r2SCAN predicts that FeNbTi3 (space group No. 12) has a plasma frequency of 1.87 eV, a rms Fermi velocity of 1.65 ×10⁵ m/s, a resistivity times mean free path of 25.3 ×10⁻¹⁶ Ω m², a lowest plasma frequency of 1.50 eV, a highest plasma frequency of 2.06 eV and a resistivity times mean free path along best axis of 20.5 ×10⁻¹⁶ Ω m². r2SCAN+rVV10 predicts that BiCrTe2 (space group R-3m) has a plasma frequency of 4.24 eV, a rms Fermi velocity of 8.56 ×10⁵ m/s, a resistivity times mean free path of 24.4 ×10⁻¹⁶ Ω m², a lowest plasma frequency of 0.36 eV, a highest plasma frequency of 5.19 eV and a resistivity times mean free path along best axis of 16.3 ×10⁻¹⁶ Ω m². r2SCAN gives Al3ZnSc2 (space group No. 25) a plasma frequency of 4.32 eV, a rms Fermi velocity of 5.62 ×10⁵ m/s, a resistivity times mean free path of 15.6 ×10⁻¹⁶ Ω m², a lowest plasma frequency of 3.84 eV, a highest plasma frequency of 5.03 eV and a resistivity times mean free path along best axis of 11.5 ×10⁻¹⁶ Ω m². r2SCAN gives Ga2Cu5Ti (space group No. 123) a plasma frequency of 4.38 eV, a rms Fermi velocity of 5.00 ×10⁵ m/s, a resistivity times mean free path of 14.9 ×10⁻¹⁶ Ω m², a lowest plasma frequency of 4.23 eV, a highest plasma frequency of 4.66 eV and a resistivity times mean free path along best axis of 12.3 ×10⁻¹⁶ Ω m². r2SCAN predicts that AgBa4O (space group No. 63) has a plasma frequency of 1.67 eV, a rms Fermi velocity of 2.60 ×10⁵ m/s, a resistivity times mean free path of 49.4 ×10⁻¹⁶ Ω m², a lowest plasma frequency of 1.50 eV, a highest plasma frequency of 1.91 eV and a resistivity times mean free path along best axis of 39.5 ×10⁻¹⁶ Ω m². r2SCAN gives Nb4CoS8 (space group No. 194) a plasma frequency of 1.53 eV, a rms Fermi velocity of 2.24 ×10⁵ m/s, a resistivity times mean free path of 49.9 ×10⁻¹⁶ Ω m², a lowest plasma frequency of 0.91 eV, a highest plasma frequency of 1.76 eV and a resistivity times mean free path along best axis of 38.5 ×10⁻¹⁶ Ω m². r2SCAN gives In2Au2Y (space group No. 59) a plasma frequency of 4.33 eV, a rms Fermi velocity of 8.59 ×10⁵ m/s, a resistivity times mean free path of 23.8 ×10⁻¹⁶ Ω m², a lowest plasma frequency of 2.27 eV, a highest plasma frequency of 5.26 eV and a resistivity times mean free path along best axis of 16.8 ×10⁻¹⁶ Ω m². r2SCAN+rVV10 predicts that Ba3CmSe7 (space group Imm2) has a plasma frequency of 1.02 eV, a rms Fermi velocity of 1.53 ×10⁵ m/s, a resistivity times mean free path of 81.2 ×10⁻¹⁶ Ω m², a lowest plasma frequency of 0.80 eV, a highest plasma frequency of 1.27 eV and a resistivity times mean free path along best axis of 56.8 ×10⁻¹⁶ Ω m². r2SCAN+rVV10 gives La2IrBr (space group R-3m) a plasma frequency of 2.39 eV, a rms Fermi velocity of 4.44 ×10⁵ m/s, a resistivity times mean free path of 40.4 ×10⁻¹⁶ Ω m², a lowest plasma frequency of 1.08 eV, a highest plasma frequency of 2.83 eV and a resistivity times mean free path along best axis of 29.6 ×10⁻¹⁶ Ω m². r2SCAN+U gives ScAu2NiO6 (space group No. 15) a plasma frequency of 1.51 eV, a rms Fermi velocity of 1.93 ×10⁵ m/s, a resistivity times mean free path of 45.9 ×10⁻¹⁶ Ω m², a lowest plasma frequency of 0.98 eV, a highest plasma frequency of 2.15 eV and a resistivity times mean free path along best axis of 28.2 ×10⁻¹⁶ Ω m². r2SCAN gives CuNiScSi2 (space group No. 119) a plasma frequency of 5.31 eV, a rms Fermi velocity of 6.52 ×10⁵ m/s, a resistivity times mean free path of 11.7 ×10⁻¹⁶ Ω m², a lowest plasma frequency of 4.73 eV, a highest plasma frequency of 6.32 eV and a resistivity times mean free path along best axis of 8.38 ×10⁻¹⁶ Ω m². r2SCAN gives Pd2RhY6 (space group No. 14) a plasma frequency of 1.72 eV, a rms Fermi velocity of 2.00 ×10⁵ m/s, a resistivity times mean free path of 35.2 ×10⁻¹⁶ Ω m², a lowest plasma frequency of 1.45 eV, a highest plasma frequency of 1.88 eV and a resistivity times mean free path along best axis of 31.0 ×10⁻¹⁶ Ω m².